Computed values

Ta$_2$CN (Amm2) by r2SCAN+rVV10 -> theoretical band gap 0.00 eV
TaRuCo (P6$_3$/mmc), uniaxial strain ε = -1.5% along [0001] by HSE06 -> density of states within about 0.2 eV of the Fermi level 0.366 states/eV per atom, energy relative to the unstrained cell 4.319 meV/atom, uniaxial stress, positive in tension -7.165 GPa
ZrTiSi (I4/mmm) by PBEsol -> volume 17.1 Å³/atom
Cs$_3$KH$_4$O$_4$ (P1) by optB86b-vdW (remark: doubtful: it includes the strain energy of another functional's geometry) -> formation energy -1.42 eV/atom
B$_3$As$_2$Bi (P3m1), cell parameters taken from B$_3$As$_2$Sb by HSE06 -> theoretical smallest direct gap 1.596 eV
TlInTeS$_4$ (I$\bar{4}$) by PBEsol (remark: doubtful) -> mean electronic relative permittivity 9.640, long-wavelength refractive index (mean over directions) 3.105
Hf2ZrS4Te2 (P3m1) by r2SCAN+D3(BJ) (remark: without LO-TO splitting) -> highest zone-center phonon 315 cm-1
Ta$_3$Fe$_3$Ni$_3$Al$_2$Ga (Imm2) by PBEsol -> volume 12.9 Å³/atom